Simulation summary

When Ga2AlTe3 (C2/m) is calculated with r2SCAN+rVV10, the Ga 4s orbital occupancy per atom is 1.2, the gallium 4s band centre (filled states only, valence band top at zero) is -6.62 eV, the Ga 4p orbital occupancy per atom is 1.9, the Al 3p orbital occupancy per atom is 1.9, the Te 5s orbital occupancy per atom is 1.7 and the tellurium 5s band centre (filled states only, valence band top at zero) is -11.20 eV.
We ran DFT-r2SCAN on BaRh2GeP (#107) and found that its Ge 4p orbital occupancy per atom is 3.1, its normalized first moment of the occupied Ge 4p projected density of states about E_F is -3.33 eV, its P 3p orbital occupancy per atom is 3.8 and its normalized first moment of the occupied P 3p projected density of states about E_F is -4.56 eV.
We ran DFT-r2SCAN on PtCu5Ga2 (#55) and found that its Ga 4p orbital occupancy per atom is 2.6 and its normalized first moment of the occupied Ga 4p projected density of states about E_F is -4.40 eV.
We ran r2SCAN+rVV10 on C26H30N2NiO4P2S4 (P-1) and found that its S 3p orbital occupancy per atom is 4.6 and its sulfur 3p band centre (filled states only, valence band top at zero) is -2.23 eV.
We ran r2SCAN+U on UNb2O7 (#63) and found that its O 2p orbital occupancy per atom is 4.8 and its normalized first moment of the occupied O 2p projected density of states about E_F is -5.03 eV.
We ran r2SCAN+rVV10 on C6H15ClN4O2 (P1) and found that its C 2p orbital occupancy per atom is 2.6, its carbon 2p band centre (filled states only, valence band top at zero) is -4.94 eV, its H 1s orbital occupancy per atom is 0.6, its hydrogen 1s band centre (filled states only, valence band top at zero) is -5.88 eV, its O 2p orbital occupancy per atom is 4.7 and its oxygen 2p band centre (filled states only, valence band top at zero) is -2.54 eV.
We ran DFT-r2SCAN on Y2MgRu (#62) and found that its Y 4d orbital occupancy per atom is 2.1, its normalized first moment of the occupied Y 4d projected density of states about E_F is -1.74 eV, its Ru 4d orbital occupancy per atom is 7.7 and its normalized first moment of the occupied Ru 4d projected density of states about E_F is -1.89 eV.
When AgGaAl (#156) is calculated with DFT-r2SCAN, the Ag 4d orbital occupancy per atom is 9.7, the normalized first moment of the occupied Ag 4d projected density of states about E_F is -5.68 eV, the Ga 4s orbital occupancy per atom is 1.2, the normalized first moment of the occupied Ga 4s projected density of states about E_F is -5.92 eV, the Ga 4p orbital occupancy per atom is 2.2 and the normalized first moment of the occupied Ga 4p projected density of states about E_F is -4.10 eV.
When Hf3Zr2In (#65) is calculated with DFT-r2SCAN, the In 5p orbital occupancy per atom is 2.5 and the normalized first moment of the occupied In 5p projected density of states about E_F is -2.49 eV.
We ran DFT-r2SCAN on HfCu2Au8 (C2/m) and found that its Hf 5d orbital occupancy per atom is 3.1, its normalized first moment of the occupied Hf 5d projected density of states about E_F is -3.57 eV, its Cu 3d orbital occupancy per atom is 9.8, its normalized first moment of the occupied Cu 3d projected density of states about E_F is -2.36 eV, its Au 5d orbital occupancy per atom is 9.7 and its normalized first moment of the occupied Au 5d projected density of states about E_F is -4.87 eV.
When TaGaAl2 (I4/mmm) is calculated with DFT-r2SCAN, the Al 3p orbital occupancy per atom is 2.1 and the normalized first moment of the occupied Al 3p projected density of states about E_F is -4.24 eV.
We ran DFT-r2SCAN on Ag3ClF3 (P-1) and found that its Ag 4d orbital occupancy per atom is 9.7, its silver 4d band centre (filled states only, valence band top at zero) is -1.99 eV, its Cl 3p orbital occupancy per atom is 5.5, its chlorine 3p band centre (filled states only, valence band top at zero) is -3.39 eV, its F 2p orbital occupancy per atom is 5.7 and its fluorine 2p band centre (filled states only, valence band top at zero) is -3.81 eV.
When CaMnTi8(PO4)12 (#148) is calculated with r2SCAN+U, the O 2p orbital occupancy per atom is 5.0 and the oxygen 2p band centre (filled states only, valence band top at zero) is -3.13 eV.
When K4Na2AsP (#187) is calculated with r2SCAN+rVV10, the K 3p orbital occupancy per atom is 6.0, the potassium 3p band centre (filled states only, valence band top at zero) is -14.68 eV, the As 4s orbital occupancy per atom is 1.8, the arsenic 4s band centre (filled states only, valence band top at zero) is -8.63 eV, the As 4p orbital occupancy per atom is 4.8 and the arsenic 4p band centre (filled states only, valence band top at zero) is -0.52 eV.
When Ti6Bi2N (#164) is calculated with DFT-r2SCAN, the N 2p orbital occupancy per atom is 4.1 and the normalized first moment of the occupied N 2p projected density of states about E_F is -5.44 eV.
We ran r2SCAN+rVV10 on LZC (#163) and found that its Zr 4d orbital occupancy per atom is 2.4, its Cl 3p orbital occupancy per atom is 5.5 and its chlorine 3p band centre (filled states only, valence band top at zero) is -1.42 eV.